Calculated properties

Within HSE06 hybrid DFT, amorphous indium gallium oxide (In:Ga = 1:5 in atomic ratio) with interstitial oxygen (at a site where it rests at charge 0 as a peroxide ion, with O bonded to Ga at 1.86 Å, Ga at 2.35 Å, and O bonded to Ga at 2.04 Å, Ga at 2.19 Å, In at 2.32 Å) (remark: a learned potential made the glass; not checked against measurements, and a related check on crystals missed; the RPA puts such levels lower in energy; one site in one model; includes a lasting rearrangement of the glass) is found to have a (0/2-) CTL below the CBM of 1.37 eV. Within r2SCAN meta-GGA, the O-site Cl dopant in amorphous InGaZnO (In/Ga/Zn = 1/1/2) (site-averaged value) (remark: a learned potential made the glass; not checked against measurements; some of its traps are shallow in r2SCAN, and may ionise in a larger cell) is found to have a (+/-) CTL below the CBM of -1.10 eV. oxygen vacancy in 1:1:1 amorphous In-Ga-Mg oxide (In:Ga:Mg cation ratio) (O-site coordination 1 In + 1 Ga + 1 Mg, mean of 4 sites) was studied in HSE06 hybrid DFT (remark: a learned potential made the glass; not checked against measurements; the RPA puts such levels lower in energy; at some sites another trap is over 1 eV lower), where its (2+/0) CTL below the CBM equals 0.51 eV, its (+2/0) charge transition level below the conduction band minimum, after any downhill hop in each charge state equals 0.34 eV and its depth of the +2/0 charge-transition level below the conduction-band minimum, same site for both charge states equals 0.51 eV. Within DD-PBE0, the Cl_O defect in a-In-Zn-O (In/Zn = 1/5) (in place of an O atom that was bonded to four Zn atoms at 1.94, 1.94, 2.03 and 2.14 Å) (remark: a learned potential made the glass; not checked against measurements; one site in one model; one of its charges may have a lower form; includes a lasting rearrangement of the glass) is found to have a (+/-) CTL below the CBM of -1.07 eV. Within HISS, interstitial H in amorphous In-Hf-Zn oxide (In:Hf:Zn = 3:1:2) (145-atom sample no. 6) (remark: a learned potential made the glass; not checked against measurements) is found to have a +1/-1 charge-state transition level measured downward from the CBM (each charge at its preferred site, non-hydride configurations excluded at -1) of -0.44 eV and a thermodynamic (+1/-1) level measured downwards from the conduction band minimum, with the site optimized separately for each charge state of 0.09 eV. Within DD-RSH-CAM, Ti_Si in ordered Ge0.25Si0.75 (space group P-4m2) (chemically ordered alloy, 2g lattice site, coordination shell of 2 Si and 2 Ge with mean radius 2.38 Å) (remark: less sure for a partly filled d or f shell; this method missed its lab check) is found to have a (0/-) CTL below the CBM of 0.17 eV. Within HSE06 hybrid DFT, interstitial O in a-InGaZnO4 at a reduced density of 5.53 g/cm³ (where, in charge state 0, a peroxide bond joins an O lying 1.96 Å from Zn and 2.13 Å from In to an O lying 2.18, 2.24 and 2.33 Å from three In atoms) (remark: a learned potential made the glass; not checked against measurements, and a related check on crystals missed; the RPA puts such levels lower in energy; one site in one model; includes a lasting rearrangement of the glass) is found to have a (0/2-) CTL below the CBM of 0.91 eV. Within HSE06 hybrid DFT, N on O's site in amorphous In-Ga-Zn oxide (In:Ga:Zn = 2:3:1) (at an O site originally bonded to Ga at 1.81 Å, Ga at 1.87 Å, In at 2.25 Å) (remark: a learned potential made the glass; not checked against measurements, and a related check on crystals missed; the RPA puts such levels lower in energy; one site in one model) is found to have a (+/-) CTL below the CBM of 1.01 eV. Within HISS, an O vacancy occupied by a single H atom in amorphous Al-Sn-Zn-O (Al:Sn:Zn = 1:2:4) (site-averaged value) (remark: a learned potential made the glass; not checked against measurements; some of its traps are shallow in r2SCAN, and may ionise in a larger cell; at some sites another trap is over 1 eV lower) is found to have a (+/-) CTL below the CBM of -0.12 eV and a (+1/-1) charge transition level below the conduction band minimum, after any downhill hop in each charge state of -0.13 eV. Within DD-PBE0, amorphous gallium zinc oxide (Ga:Zn = 5:1 in atomic ratio) with interstitial oxygen (site whose relaxed q = 0 state is a peroxy group, bonds in Å: first O to Ga 1.98 and Zn 2.02, second O to Ga 1.89 and Zn 2.06) (remark: a learned potential made the glass; not checked against measurements, and a related check on crystals missed; a single hole may be bound too weakly; one site in one model) is found to have a (-/2-) CTL below the CBM of 2.56 eV and a (-/2-) CTL above the VBM of 2.15 eV. Within HSE06 hybrid DFT, As_Pb in macedonite (PbTiO3) (remark: the host's gap is unsure; this method missed its lab check) is found to have a (+/0) CTL below the CBM of 0.34 eV. Within HSE06 (relaxed in HSE06), interstitial H in amorphous In-Ge oxide (In:Ge = 5:1) (mean over sites) (remark: a learned potential made the glass; not checked against measurements; the RPA puts such levels lower in energy; some of its traps are shallow in r2SCAN, and may ionise in a larger cell) is found to have a (+/-) CTL below the CBM of -0.91 eV and a (+1/-1) charge transition level below the conduction band minimum, after any downhill hop in each charge state of -0.92 eV. V_O in a-SnO2 (site-averaged value) was studied in HSE06 hybrid DFT (remark: a learned potential made the glass; not checked against measurements; the RPA puts such levels lower in energy; some of its traps are shallow in r2SCAN, and may ionise in a larger cell; at some sites another trap is over 1 eV lower), where its (2+/0) CTL below the CBM equals -0.76 eV, its (+2/0) charge transition level below the conduction band minimum, after any downhill hop in each charge state equals -0.87 eV and its depth of the +2/0 charge-transition level below the conduction-band minimum, same site for both charge states equals -0.44 eV. the O-site N dopant in amorphous InGaZnO (In/Ga/Zn = 1/4/1) (at an O site with original Ga–O bond lengths of 1.85, 1.91 and 2.01 Å) was studied in HSE06 (relaxed in HSE06) (remark: a learned potential made the glass; not checked against measurements, and a related check on crystals missed; one site in one model; includes a lasting rearrangement of the glass), where its (0/-) CTL below the CBM equals 1.22 eV, its (+/-) CTL above the VBM equals 2.00 eV and its (0/-) CTL above the VBM equals 1.57 eV. Within HSE06 hybrid DFT, the Cl_O defect in a-Ga-Zn-O (Ga/Zn = 1/1) (O site originally coordinated by two Ga at 1.85 and 1.89 Å and one Zn at 1.97 Å) (remark: a learned potential made the glass; not checked against measurements; one site in one model; one of its charges may have a lower form; includes a lasting rearrangement of the glass) is found to have a (+/-) CTL below the CBM of -0.29 eV. Within HISS, an interstitial O2 molecule in amorphous In-Zn oxide (In:Zn = 1:3) (at a site beside a void where it rests at charge 0 as a triplet O2 molecule, with O bonded to Zn at 2.45 Å, In at 2.46 Å, and O bonded to Zn at 2.34 Å) (remark: a learned potential made the glass; not checked against measurements, and a related check on crystals missed; one site in one model) is found to have a (-/2-) CTL below the CBM of 0.66 eV. Within HSE06 hybrid DFT, Ir_Zn in B4 ZnO (remark: spin-orbit coupling matters here, and is left out; less sure for a partly filled d or f shell; the host's gap may be too narrow) is found to have a (+/0) CTL below the CBM of 0.20 eV.